Q: What does PET-OMAD-S (machine-learned potential) give for In3GaN4 (P-43m)?
A: The shear modulus (Hill average) is 60.24 GPa, the Young's modulus (Hill average) is 158.2 GPa, the elastic constant C11 is 188.3 GPa, the elastic constant C12 is 117.1 GPa and the elastic constant C44 is 85.72 GPa.

Task: estimate the PET-OMat-S (machine-learned potential) result for Mg (R-3m).
Answer: shear modulus (Hill average) 17.63 GPa, Young's modulus (Hill average) 44.16 GPa, elastic constant C11 55.25 GPa, elastic constant C12 19.06 GPa, elastic constant C13 15.62 GPa and elastic constant C33 56.56 GPa
Measurements on Mg (P63/mmc) find a shear modulus of 16.6 GPa (300 K). Measurements on Mg (hexagonal, P63/mmc) find a Young's modulus of 44.7 GPa (298 K).

Q: What does PET-MAD-S 1.6+D3(BJ) (machine-learned potential) give for B-α SnCsI3?
A: The shear modulus (Hill average) is 8.56 GPa, the Young's modulus (Hill average) is 21.85 GPa, the elastic constant C11 is 39.42 GPa, the elastic constant C12 is 4.75 GPa, the elastic constant C44 is 5.11 GPa and the Poisson's ratio (Hill average) is 0.277.

Task: estimate the PET-OMat-S (machine-learned potential) result for CaLiP (P-62m).
Answer: shear modulus (Hill average) 38.37 GPa, Young's modulus (Hill average) 91.43 GPa, elastic constant C11 88.63 GPa, elastic constant C12 25.96 GPa, elastic constant C13 25.77 GPa and elastic constant C33 114.9 GPa

Q: What does MACE-MPA-0 (machine-learned potential) give for VTaC (P-3m1)?
A: The shear modulus (Hill average) is 112.1 GPa, the Young's modulus (Hill average) is 295.4 GPa, the elastic constant C11 is 460.2 GPa, the elastic constant C12 is 167.4 GPa, the elastic constant C13 is 172.8 GPa and the elastic constant C33 is 486.9 GPa.

Q: What does PBEsol give for BiNiSc (F-43m) (on the lattice of ScNiSb)?
A: The shear modulus (Hill average) is 70.65 GPa, the Young's modulus (Hill average) is 180.3 GPa, the elastic constant C11 is 240.2 GPa, the elastic constant C12 is 81.22 GPa and the elastic constant C44 is 65.30 GPa.

Q: What does MACE-MPA-0 (machine-learned potential) give for Al3InSb2As2 (Amm2) (on the lattice of GaAl3Sb2As2)?
A: The shear modulus (Hill average) is 25.20 GPa, the Young's modulus (Hill average) is 67.57 GPa, the Poisson's ratio (Hill average) is 0.341, the longitudinal speed of sound in a polycrystal is 4.748 km/s, the transverse speed of sound in a polycrystal is 2.335 km/s and the elastic Debye temperature is 262.0 K.

Q: What does PBE give for AlP (R-3m) (on the lattice of GaP)?
A: The shear modulus (Hill average) is 43.28 GPa, the Young's modulus (Hill average) is 110.2 GPa, the elastic constant C11 is 142.8 GPa, the elastic constant C12 is 49.59 GPa and the elastic constant C13 is 40.77 GPa.

Task: estimate the SevenNet-l3i5 (machine-learned potential) result for In4P3Sb (Amm2).
Answer: shear modulus (Hill average) 25.16 GPa, Young's modulus (Hill average) 63.74 GPa, Poisson's ratio (Hill average) 0.267, Vickers hardness (empirical estimate) 3.799 GPa, longitudinal speed of sound in a polycrystal 4.045 km/s and transverse speed of sound in a polycrystal 2.281 km/s

Task: estimate the PET-OMat-S (machine-learned potential) result for ZrTaC2 (P4/mmm).
Answer: shear modulus (Hill average) 186.8 GPa, Young's modulus (Hill average) 454.1 GPa, elastic constant C11 498.0 GPa, elastic constant C12 180.0 GPa, elastic constant C13 114.7 GPa and elastic constant C33 581.6 GPa

Q: What does PET-OMat-S+D3(BJ) (machine-learned potential) give for In4Se3S (P-6m2)?
A: The shear modulus (Hill average) is 14.37 GPa, the Young's modulus (Hill average) is 36.76 GPa, the highest zone-centre vibration of the computed cell is 263.0 cm⁻¹ and the energy relative to the P3m1 order with 17% unlike pairs is -0.177 meV/atom.

Task: estimate the BLYP result for C15b AuBe5 (remark: doubtful).
Answer: shear modulus (Hill average) 127.0 GPa, Young's modulus (Hill average) 312.2 GPa, elastic constant C11 367.5 GPa, elastic constant C12 104.4 GPa, elastic constant C44 124.1 GPa and Poisson's ratio (Hill average) 0.229

Task: estimate the PET-OMat-S (machine-learned potential) result for RuCoNi2Si8 (Cmmm).
Answer: shear modulus (Hill average) 43.29 GPa, Young's modulus (Hill average) 119.1 GPa, Poisson's ratio (Hill average) 0.376, longitudinal speed of sound in a polycrystal 6.545 km/s, transverse speed of sound in a polycrystal 2.918 km/s and elastic Debye temperature 410.0 K

Q: What does SevenNet-l3i5 (machine-learned potential) give for Pb2OF5 (C2/m)?
A: The shear modulus (Hill average) is 19.14 GPa, the Young's modulus (Hill average) is 48.35 GPa, the Poisson's ratio (Hill average) is 0.263, the longitudinal speed of sound in a polycrystal is 3.047 km/s, the transverse speed of sound in a polycrystal is 1.728 km/s and the elastic Debye temperature is 222.4 K.

Task: estimate the GFN1-xTB (tight binding) result for In5BN6 (P31m).
Answer: shear modulus (Hill average) 41.22 GPa, Young's modulus (Hill average) 108.6 GPa, elastic constant C11 161.4 GPa, elastic constant C12 73.95 GPa, elastic constant C13 62.77 GPa and elastic constant C33 168.4 GPa

Task: estimate the rigid-ion Morse (force field) result for ZnCoO2 (P-4m2).
Answer: shear modulus (Hill average) 35.27 GPa and Young's modulus (Hill average) 97.27 GPa

Task: estimate the PET-OMat-S (machine-learned potential) result for Hf2TiCN2 (Imm2).
Answer: shear modulus (Hill average) 157.0 GPa, Young's modulus (Hill average) 388.2 GPa, Poisson's ratio (Hill average) 0.236, longitudinal speed of sound in a polycrystal 6.469 km/s, transverse speed of sound in a polycrystal 3.802 km/s and elastic Debye temperature 558.5 K

Task: estimate the PBE result for ZnCdTe2 (R3m).
Answer: shear modulus (Hill average) 16.64 GPa, Young's modulus (Hill average) 43.56 GPa, energy relative to the P3m1 structure -5.14 meV/atom, Poisson's ratio (Hill average) 0.309 and longitudinal speed of sound in a polycrystal 3.337 km/s

Q: What does PBE give for Ca3SSe2 (P-6m2)?
A: The shear modulus (Hill average) is 30.00 GPa, the Young's modulus (Hill average) is 74.93 GPa, the elastic constant C11 is 89.14 GPa, the elastic constant C12 is 30.34 GPa and the elastic constant C13 is 24.91 GPa.

Task: estimate the MACE-MPA-0 (machine-learned potential) result for HgCdSTe (R3m).
Answer: shear modulus (Hill average) 13.29 GPa, Young's modulus (Hill average) 35.80 GPa, elastic constant C11 59.40 GPa, elastic constant C12 28.57 GPa, elastic constant C13 26.52 GPa and elastic constant C33 69.03 GPa

Task: estimate the SevenNet-l3i5 (machine-learned potential) result for Al4BaSi3 (P4/mmm).
Answer: shear modulus (Hill average) 7.82 GPa, Young's modulus (Hill average) 21.90 GPa, elastic constant C11 48.84 GPa, elastic constant C12 29.49 GPa, elastic constant C13 33.43 GPa and elastic constant C33 38.52 GPa

Task: estimate the PET-OMAD-S (machine-learned potential) result for SnSi2C3 (Cmc21).
Answer: shear modulus (Hill average) 134.8 GPa, Young's modulus (Hill average) 324.9 GPa, Poisson's ratio (Hill average) 0.206, Vickers hardness (empirical estimate) 20.35 GPa, longitudinal speed of sound in a polycrystal 8.618 km/s and transverse speed of sound in a polycrystal 5.246 km/s

Task: estimate the SevenNet-l3i5 (machine-learned potential) result for Nb2V2HfN5 (I4mm).
Answer: shear modulus (Hill average) 84.33 GPa, Young's modulus (Hill average) 230.4 GPa, elastic constant C11 415.4 GPa, elastic constant C12 273.6 GPa, elastic constant C13 170.1 GPa and elastic constant C33 522.1 GPa

Task: estimate the PET-OMAD-S (machine-learned potential) result for CdSnSeTe (R3m).
Answer: shear modulus (Hill average) 15.97 GPa, Young's modulus (Hill average) 43.43 GPa, elastic constant C11 79.58 GPa, elastic constant C12 36.54 GPa, elastic constant C13 46.15 GPa and elastic constant C33 54.87 GPa